Calculated properties

| compound | symmetry | functional | wavelength at the reflectance minimum [nm] | minimum reflectance of the dip [%] |
|---|---|---|---|---|
| Sr2AgZnN | P21/m, no. 11 | r²SCAN | 600 | 30 |
| Eu4N2HBr | R-3m, no. 166 | r²SCAN | 720 | 12 |
| Sc2HfAlN | P4/mmm, no. 123 | r²SCAN | 410 | 53 |
| YAg2Sb2 | Cmcm, no. 63 | r²SCAN | 610 | 46 |
| Zr2Pd2Cu2InGa | P-4m2, no. 115 | r²SCAN | 410 | 39 |
| Ca3Ga8Al3 | Immm, no. 71 | r²SCAN | 720 | 61 |
| CoNi | R-3m, no. 166 | r²SCAN | 470 | 62 |
| YFeSb2 | P4/nmm, no. 129 | r²SCAN | 460 | 42 |
| BaAuGa2Ge | I4mm, no. 107 | r²SCAN | 470 | 52 |
| Mg6GaO8 | Fm-3m, no. 225 | r²SCAN | 570 | 2 |
| Zr2PdZn16 | R3m, no. 160 | r²SCAN | 530 | 48 |
| Sn5AsTe4 | I4/mmm, no. 139 | r2SCAN+rVV10 | 490 | 67 |
| Ti3Fe2Cu | P4/mmm, no. 123 | r²SCAN | 440 | 47 |
| SrNi | Cmcm, no. 63 | r²SCAN | 600 | 46 |
| MnPt3 | P63/mmc, no. 194 | r²SCAN | 420 | 53 |
| Ca2La2Pt3 | R-3m, no. 166 | r²SCAN | 610 | 35 |
| NbV3Mo2 | P4/mmm, no. 123 | r²SCAN | 410 | 55 |
| Pt6CuGa | Fm-3m | r²SCAN | 650 | 60 |
| Y3IrSn | Cmcm, no. 63 | r²SCAN | 420 | 40 |
| ordered ScAs0.5P0.5 | P63/mmc, no. 194 | r²SCAN | 600 | 39 |
| AgMo6Se8 | R-3, no. 148 | r²SCAN | 490 | 37 |
| CaNiCuSi | R3m, no. 160 | r²SCAN | 500 | 39 |
| BaPdO2 | P4/mmm, no. 123 | r²SCAN | 620 | 12 |
| BaAu3As | I4mm, no. 107 | r²SCAN | 600 | 45 |
| MoMnRhGe | F-43m, no. 216 | r²SCAN | 470 | 51 |
| V2RuB2 | P4/mbm, no. 127 | r²SCAN | 600 | 53 |
| CaCuAgSi2 | I-4m2, no. 119 | r²SCAN | 550 | 35 |
| MgHfAs2 | R-3m, no. 166 | r²SCAN | 430 | 28 |
| YPdPt | Cmcm, no. 63 | r²SCAN | 560 | 46 |
| Ag7Se | Fm-3m, no. 225 | r²SCAN | 480 | 56 |
| Cs3Bi2 | C2/c, no. 15 | r2SCAN+rVV10 | 740 | 18 |
| Y2InGe2 | P4/mbm, no. 127 | r²SCAN | 540 | 49 |